Simulation summary

Q: What does r²SCAN+rVV10 give for monoclinic indium germanate (010) on top of trigonal SrMg<sub>2</sub>As<sub>2</sub>(0001)?
A: The work of separation is 1.73 J/m², the shortest distance across is 1.94 Å and the interface dipole is 0.84 eV.

Task: estimate the r²SCAN+rVV10 result for nickel(001) in contact with tungsten carbide-type tantalum nitride (10−10).
Answer: work of separation 3.05 J/m², work of adhesion (at most twice the metal's surface energy) 3.05 J/m², contact angle 87 degrees and spacing 1.82 Å

Task: estimate the r²SCAN+rVV10 result for copper(001) in contact with calcium molybdate (112) (remark: this method failed a lab check: a work of adhesion's change between two substrates).
Answer: work of separation 0.79 J/m², work of adhesion (at most twice the metal's surface energy) 0.79 J/m² and contact angle 127 degrees

Q: What does r²SCAN+rVV10 give for tetragonal AlGaAs<sub>2</sub>(100) [zincblende (110)] on top of monoclinic lanthanum vanadate (010)?
A: The work of separation is 0.69 J/m², the shortest distance across is 1.80 Å and the interface dipole is 0.88 eV.

Q: What does r²SCAN+rVV10 give for trigonal lanthanum oxide (01-11) on top of orthorhombic calcium hydride (001)?
A: The work of separation is 0.90 J/m², the shortest distance across is 2.22 Å and the interface dipole is -0.39 eV.

Task: estimate the r²SCAN+rVV10 result for P4/mmm BaNb7O9(001) on Fm-3m PbF2(111) (remark: this method failed a lab check: work of separation).
Answer: work of separation 0.72 J/m²

Task: estimate the r²SCAN+rVV10 result for Sc(0001) on Ta2C(0001) (anti-CdI2 structure).
Answer: work of separation 3.95 J/m², work of adhesion (at most twice the metal's surface energy) 3.00 J/m², contact angle 0 degrees and spacing 2.56 Å

Task: estimate the r²SCAN+rVV10 result for trigonal Sb<sub>2</sub>Te(0001) on top of hexagonal zinc sulfide (0001)A [4H polytype] (remark: this method failed a lab check: work of separation).
Answer: work of separation 0.51 J/m²

Task: estimate the r²SCAN+rVV10 result for I4/mmm TiAl3(101) on P-4m2 HgCdTe2(001) [zincblende (100)] (remark: this method failed a lab check: work of separation).
Answer: work of separation 1.44 J/m²

Task: estimate the r²SCAN+rVV10 result for rhombohedral NaErS<sub>2</sub>(10-14) on top of half-Heusler VFeSb(110).
Answer: work of separation 0.86 J/m², shortest distance across 2.37 Å and interface dipole -0.92 eV

Task: estimate the r²SCAN+rVV10 result for P-3m1 Pd3P2S8(0001) on P63mc InN(10-10).
Answer: work of separation 0.27 J/m², shortest distance across 2.65 Å and interface dipole -0.30 eV

Task: estimate the r²SCAN+rVV10 result for tetragonal SrNb<sub>4</sub>O<sub>6</sub>(001) on top of cubic calcium(100).
Answer: work of separation 1.55 J/m², shortest distance across 2.33 Å and contact potential 0.13 eV

Task: estimate the r²SCAN+rVV10 result for tetragonal silver gallium sulfide (101) on top of cubic barium fluoride (110).
Answer: work of separation 0.59 J/m², shortest distance across 1.84 Å and interface dipole 1.81 eV

Task: estimate the r²SCAN+rVV10 result for orthorhombic scandium monosilicide (111) on top of hexagonal AuSn(10-11).
Answer: work of separation 1.88 J/m², shortest distance across 2.36 Å and contact potential -0.54 eV

Task: estimate the r²SCAN+rVV10 result for R-3m PdCoO2(01-12) on P4mm BaTiO3(110) (remark: this method failed a lab check: work of separation).
Answer: work of separation 0.92 J/m²

Q: What does r²SCAN+rVV10 give for rhombohedral sodium yttrium sulfide (0001) on top of rhombohedral chromium germanium telluride (0001)?
A: The work of separation is 0.30 J/m², the shortest distance across is 3.26 Å and the interface dipole is -1.15 eV.

Q: What does r²SCAN+rVV10 give for hexagonal tungsten disulfide (0001) on top of cubic SiGe(110)?
A: The work of separation is 0.28 J/m², the shortest distance across is 3.29 Å and the interface dipole is -0.01 eV.

Q: What does r²SCAN+rVV10 give for P-4m2 InGaSb2(001) [zincblende (100)] on I-4 InPS4(100)?
A: The work of separation is 0.49 J/m², the shortest distance across is 2.52 Å and the interface dipole is -1.28 eV.

Q: What does r²SCAN+rVV10 give for cubic titanium carbide (100) on top of tetragonal platinum(II) sulfide (101) (remark: this method failed a lab check: work of separation)?
A: The work of separation is 1.32 J/m².

Task: estimate the r²SCAN+rVV10 result for NaCl-type ThGe(100) on top of cubic gallium arsenide (110) (remark: this method failed a lab check: work of separation).
Answer: work of separation 1.12 J/m²

Task: estimate the r²SCAN+rVV10 result for hexagonal LaZn<sub>5</sub>(10-10) on top of orthorhombic AlInN<sub>2</sub>(010) [wurtzite (10-10)] (remark: this method failed a lab check: work of separation).
Answer: work of separation 2.75 J/m²

Task: estimate the r²SCAN+rVV10 result for tetragonal AlInAs<sub>2</sub>(112) [zincblende (110)] on top of monoclinic lead sesquioxide (10-1).
Answer: work of separation 1.74 J/m², shortest distance across 1.76 Å and interface dipole 0.03 eV

Task: estimate the r²SCAN+rVV10 result for titanium nitride (001) in contact with niobium monoboride (111).
Answer: work of separation 2.32 J/m², work of adhesion (at most twice the metal's surface energy) 2.32 J/m², contact angle 72 degrees and spacing 2.14 Å

Task: estimate the r²SCAN+rVV10 result for antimony(0001) in contact with tantalum carbide (001).
Answer: work of separation 0.76 J/m², work of adhesion (at most twice the metal's surface energy) 0.60 J/m², contact angle 0 degrees and spacing 2.81 Å

Q: What does r²SCAN+rVV10 give for Fd-3m ZrMo2(100) on P63mc GaN(11-20) (remark: this method failed a lab check: work of separation)?
A: The work of separation is 3.50 J/m².

Q: What does r²SCAN+rVV10 give for cubic TaIr<sub>3</sub>(110) on top of orthorhombic calcium bromide (010) (remark: this method failed a lab check: work of separation)?
A: The work of separation is 0.89 J/m².

Task: estimate the r²SCAN+rVV10 result for monoclinic tantalum diantimonide (20-1) on top of tetragonal yttrium disilicide (001).
Answer: work of separation 1.18 J/m², shortest distance across 2.56 Å and contact potential 0.40 eV

Task: estimate the r²SCAN+rVV10 result for NaCl-type ThGe(100) on top of tetragonal Ta<sub>2</sub>Se(001).
Answer: work of separation 0.72 J/m², shortest distance across 3.04 Å and contact potential 0.12 eV

Q: What does r²SCAN+rVV10 give for P4/mcc NbTe4(110) on C2/c SrGa4O7(001) (remark: this method failed a lab check: work of separation)?
A: The work of separation is 0.45 J/m².

Q: What does r²SCAN+rVV10 give for hexagonal LiPd(10-11) on top of L12 ScRh<sub>3</sub>(111)?
A: The work of separation is 2.91 J/m², the shortest distance across is 2.43 Å and the contact potential is -0.60 eV.

Task: estimate the r²SCAN+rVV10 result for AgMg(110) in contact with zirconium nitride (110).
Answer: work of separation 2.47 J/m², work of adhesion (at most twice the metal's surface energy) 2.18 J/m², contact angle 0 degrees and spacing 2.39 Å

Task: estimate the r²SCAN+rVV10 result for Fd-3m YNi2(100) on P4/ncc Sr3SiO5(100) (remark: this method failed a lab check: work of separation).
Answer: work of separation 1.68 J/m²